First-principles data

Q: What does PBEsol give for Ba$_{2}$PbGeF$_{12}$ (C2/m, no. 12)?
A: The volume is 14.8 Å^3/atom.

Q: What does PET-OMat-S (machine-learned potential) give for hexagonal-diamond Ge (+2.4% biaxial strain in the (10-10) plane)?
A: The total energy per atom referenced to zero strain is 10.03 meV/atom and the mean in-plane normal stress in the tension-positive convention is 2.774 GPa.